- Y2CS in R3m: r2SCAN meta-GGA in-plane (ab) hole effective mass 0.51 m_e, effective mass of holes in the c direction 1.2 m_e
- Hf₄Mo₂Ga₃C₃ in C2/c: r2SCAN meta-GGA electron occupation of the 5d subshell per hafnium atom 2.9, DOS-weighted average of E − E_F over occupied Hf 5d states -3.39 eV, electron occupation of the 4d subshell per molybdenum atom 5.1, DOS-weighted average of E − E_F over occupied Mo 4d states -3.27 eV, electron occupation of the 4s subshell per gallium atom 1.1, DOS-weighted average of E − E_F over occupied Ga 4s states -6.68 eV
- Th₂NbB₆C₃ in P6/mmm: r2SCAN meta-GGA interband ε_2 at 0.5 eV 18, interband ε_2 at 0.75 eV 30, interband ε_2 at 1 eV 38, interband ε_2 at 1.25 eV 39, interband ε_2 at 1.5 eV 24, interband ε_2 at 2 eV 18
- Na₂Li₂P₂S₆ in C2/m: HSE06 hybrid DFT calculated E_g 3.7 eV
- ZrTiCSb in P3̄m1: r2SCAN meta-GGA plasma frequency 4.43 eV, √⟨v_F²⟩ 4.34 ×10⁵ m/s, product of electrical resistivity ρ and carrier mean free path λ 11.7 ×10⁻¹⁶ Ω m², minimum unscreened plasma frequency 3.57 eV, maximum plasma frequency 4.80 eV, best-axis ρλ 9.72 ×10⁻¹⁶ Ω m²
- Ti4Nb2In2C in I4/mmm: r2SCAN meta-GGA shear modulus G 73.1 GPa, modulus of elasticity in tension 188 GPa, Poisson's ratio 0.29, density 6.87 g/cm^3, modulus of hydrostatic compression 147 GPa, universal anisotropy index (5G_V/G_R + K_V/K_R − 6) 0.28
- NaBa4B10O18ClF2 in P21/c: r2SCAN meta-GGA bulk modulus B_0 79 GPa
- AgBi₂O₃F in P2₁/m: r2SCAN+rVV10 elastic modulus c44 17.8 GPa, elastic modulus c55 43.0 GPa, elastic modulus c66 23.3 GPa, elastic modulus c15 -8.7 GPa, elastic modulus c25 2.7 GPa, elastic modulus c35 2.9 GPa
- K2SrAcO4 in P2/m: HSE06 hybrid DFT calculated E_g 0.7 eV
- CoNi2Cu in P4/mmm: r2SCAN meta-GGA net spin moment 0.8 μ_B/atom
- ZnPt(CN)6 in Fm-3m: r2SCAN meta-GGA electron occupation of the 3d subshell per zinc atom 10, occupied Zn 3d band center relative to the valence band maximum -2.80 eV, electron occupation of the 5d subshell per platinum atom 8.2, occupied Pt 5d band center relative to the valence band maximum -4.36 eV, electron occupation of the 2p subshell per carbon atom 2.5, occupied C 2p band center relative to the valence band maximum -2.43 eV
- SrNiRhCu in R3m: r2SCAN meta-GGA mean Bader charge on strontium atoms 1.37 e, mean Bader charge on nickel atoms -0.27 e, mean Bader charge on rhodium atoms -0.84 e, mean Bader charge on copper atoms -0.26 e
- SrYSb in I4/mmm: r2SCAN+rVV10 electric field gradient V_zz at Sb -1.06 ×10²¹ V/m², η of the EFG at Sb 0.00, unsigned quadrupole coupling constant (QCC) of Sb 13.9 MHz, highest NQR transition frequency for Sb 4.16 MHz
- Hf2GaGe in P21/m: r2SCAN meta-GGA ΔE_f -0.7 eV per atom
- Sn(SeO3)2 in Pa-3: r2SCAN meta-GGA electron density-of-states effective mass 0.43 m_e, N_c at room temperature 7.1e+18 per cm³, energy separation to the next conduction band 1.39 eV, m_h* 11 m_e, valence-band density-of-states effective mass 24 m_e, effective valence band density of states (300 K) 2.9e+21 per cm³
- YRhPdAu in Pmmm: r2SCAN meta-GGA electron occupation of the 4d subshell per yttrium atom 2.1, DOS-weighted average of E − E_F over occupied Y 4d states -2.81 eV, electron occupation of the 4d subshell per rhodium atom 8.5, DOS-weighted average of E − E_F over occupied Rh 4d states -1.60 eV, electron occupation of the 4d subshell per palladium atom 9.3, DOS-weighted average of E − E_F over occupied Pd 4d states -2.69 eV